First-principles data

Q: What does vdW-DF-cx give for Mn substituting for Si in B20 CoSi [P213] (1 in 16) (remark: doubtful: the moment doesn't fit the electron count, so bands are partly filled on this k-mesh)?
A: The net spin moment of the cell is 3.386 μB and the largest spin moment on one atom is 3.091 μB.

Q: What does LDA give for Zr substituting for Mg in AlB2-type MgB2 [P6/mmm] (12.5% Zr)?
A: The density of states within about 0.4 eV of the Fermi level is 0.212 states/eV per atom.

Task: estimate the SevenNet-l3i5 (machine-learned potential) result for the (110) face of hafnium zirconium carbide HfZr₂C₃ [I4/mmm] (9.3 Å slab).
Answer: surface energy 1.78 J/m2

Q: What does PBEsol give for La6IrCo [P-1]?
A: The calculated band gap is 0.00 eV.

Task: estimate the optB88-vdW result for a neutral Hg vacancy (next to 4 Se) in HgZn3S2Se2 [P3m1] (48-atom cell) (remark: doubtful).
Answer: net spin moment of the cell 0.135 μB and largest spin moment on one atom 0.034 μB

Q: What does HSEsol give for the (11-20) face of Cd₂Hg₂STe₃ [R3m] (9.0 Å slab)?
A: The calculated band gap is 1.64 eV.

Q: What does rigid-ion Morse (force field) give for the (10-10) face of barium oxide BaO [P6₃/mmc] (7.8 Å slab)?
A: The surface energy is 0.46 J/m2.

Q: What does PBEsol+DMFT give for Zr₄FeCu₃ intermetallic [P4/mmm]?
A: The largest lasting moment of a d shell in the paramagnet is 0.576 μB, the largest instantaneous moment of a d shell is 1.778 μB and the mass enhancement of the quasiparticles is 1.217.